compound	system	functional	remark	mean length of the stretching bonds [Å]
bare (110)-oriented Cu	band of the symmetric Cu-O stretch of O bonded to two Cu and Mo (one mode per cell) at the reacting site after the step MoO2Cl2 → MoO2Cl* + Cl*, cell covering 1.1 square nanometres	rev-vdW-DF2	the product may have lower forms	2.064